{"formula": "SrCaPt2Zn2", "sg": "P-3m1", "xc": "r²SCAN", "ħω_p [eV]": 5.02, "square root of the mean-square Fermi velocity [×10⁵ m/s]": 7.94, "bulk resistivity × electron mean free path [×10⁻¹⁶ Ω m²]": 16.3, "smallest principal plasma frequency [eV]": 3.07, "largest principal plasma frequency [eV]": 5.76, "electrical resistivity times electron mean free path (ρ·λ) for transport along the best axis [×10⁻¹⁶ Ω m²]": 13.1}